Formula, Case, Method, Remark, Result
an isolated pair of neutral Rb and Pb atoms, "lowest electronic state found, head-on collision, by centre-of-mass energy", scalar-relativistic LDA, not checked against measurements, distance of closest approach (at 300 eV) 0.980 Å; distance of closest approach (at 1000 eV) 0.727 Å; distance of closest approach (at 3000 eV) 0.527 Å
isolated Br⁰–Cd⁰ atom pair, "lowest-energy electronic solution found, head-on encounter, energy as ECM", scalar-relativistic PBE0, not checked against measurements, distance of closest approach (at 1 eV) 1.957 Å; distance of closest approach (at 3 eV) 1.853 Å; distance of closest approach (at 10 eV) 1.656 Å; distance of closest approach (at 30 eV) 1.420 Å; distance of closest approach (at 100 eV) 1.142 Å; distance of closest approach (at 300 eV) 0.907 Å
an isolated pair of neutral N and Se atoms, "lowest electronic state found, head-on collision, by centre-of-mass energy", scalar-relativistic PBE0, not checked against measurements, distance of closest approach (at 1 eV) 1.311 Å; distance of closest approach (at 3 eV) 1.266 Å; distance of closest approach (at 10 eV) 1.166 Å; distance of closest approach (at 30 eV) 1.021 Å; distance of closest approach (at 100 eV) 0.812 Å; distance of closest approach (at 300 eV) 0.591 Å
isolated V⁰–Sr⁰ atom pair, "lowest-energy electronic solution found, head-on encounter, energy as ECM", scalar-relativistic CCSD(T), "not checked against measurements; less sure, as one determinant describes the pair poorly", distance of closest approach (at 1 eV) 2.286 Å; distance of closest approach (at 3 eV) 1.932 Å; distance of closest approach (at 10 eV) 1.614 Å; distance of closest approach (at 30 eV) 1.343 Å
isolated Cl⁰–Mo⁰ atom pair, "lowest-energy electronic solution found, head-on encounter, energy as ECM", scalar-relativistic PBE0, not checked against measurements, distance of closest approach (at 1000 eV) 0.547 Å; distance of closest approach (at 3000 eV) 0.3743 Å
isolated Ga⁰–Te⁰ atom pair, "lowest-energy electronic solution found, head-on encounter, energy as ECM", scalar-relativistic PBE0, not checked against measurements, distance of closest approach (at 1000 eV) 0.648 Å; distance of closest approach (at 3000 eV) 0.4624 Å
isolated Al⁰–Ca⁰ atom pair, "lowest-energy electronic solution found, head-on encounter, energy as ECM", scalar-relativistic LDA, not checked against measurements, distance of closest approach (at 1000 eV) 0.4245 Å; distance of closest approach (at 3000 eV) 0.2636 Å
an isolated pair of neutral O and Pd atoms, "lowest electronic state found, head-on collision, by centre-of-mass energy", scalar-relativistic Hartree-Fock, not checked against measurements, distance of closest approach (at 3000 eV) 0.2931 Å
isolated Lu⁰–W⁰ atom pair, "lowest-energy electronic solution found, head-on encounter, energy as ECM", scalar-relativistic ωB97M-V, "not checked against measurements; lacks spin-orbit coupling, which matters here", distance of closest approach (at 1 eV) 1.950 Å; distance of closest approach (at 3 eV) 1.831 Å; distance of closest approach (at 10 eV) 1.643 Å; distance of closest approach (at 30 eV) 1.434 Å; distance of closest approach (at 100 eV) 1.189 Å
isolated Zn⁰–Br⁰ atom pair, "lowest-energy electronic solution found, head-on encounter, energy as ECM", scalar-relativistic ωB97M-V, not checked against measurements, distance of closest approach (at 1000 eV) 0.588 Å; distance of closest approach (at 3000 eV) 0.4092 Å
isolated Be⁰–Ca⁰ atom pair, "lowest-energy electronic solution found, head-on encounter, energy as ECM", scalar-relativistic MP2, "not checked against measurements; less sure, as one determinant describes the pair poorly", distance of closest approach (at 1 eV) 2.433 Å; distance of closest approach (at 3 eV) 1.941 Å; distance of closest approach (at 10 eV) 1.332 Å
isolated S⁰–Ar⁰ atom pair, "lowest-energy electronic solution found, head-on encounter, energy as ECM", scalar-relativistic r2SCAN, not checked against measurements, distance of closest approach (at 1000 eV) 0.4397 Å; distance of closest approach (at 3000 eV) 0.2779 Å
isolated Co⁰–Rb⁰ atom pair, "lowest-energy electronic solution found, head-on encounter, energy as ECM", scalar-relativistic ωB97M-V, not checked against measurements, distance of closest approach (at 1000 eV) 0.582 Å; distance of closest approach (at 3000 eV) 0.4038 Å
isolated As⁰–Rh⁰ atom pair, "lowest-energy electronic solution found, head-on encounter, energy as ECM", scalar-relativistic MP2, not checked against measurements, distance of closest approach (at 30 eV) 1.329 Å; distance of closest approach (at 100 eV) 1.101 Å; distance of closest approach (at 300 eV) 0.871 Å; distance of closest approach (at 1000 eV) 0.629 Å; distance of closest approach (at 3000 eV) 0.4554 Å
an isolated pair of neutral Co and Pt atoms, "lowest electronic state found, head-on collision, by centre-of-mass energy", scalar-relativistic Hartree-Fock, "not checked against measurements; lacks spin-orbit coupling, which matters here", distance of closest approach (at 3 eV) 1.868 Å; distance of closest approach (at 10 eV) 1.626 Å; distance of closest approach (at 30 eV) 1.373 Å; distance of closest approach (at 100 eV) 1.091 Å
isolated Cl⁰–Pd⁰ atom pair, "lowest-energy electronic solution found, head-on encounter, energy as ECM", scalar-relativistic CCSD(T), not checked against measurements, distance of closest approach (at 1 eV) 1.718 Å; distance of closest approach (at 3 eV) 1.638 Å; distance of closest approach (at 10 eV) 1.475 Å; distance of closest approach (at 30 eV) 1.266 Å; distance of closest approach (at 100 eV) 1.012 Å; distance of closest approach (at 300 eV) 0.796 Å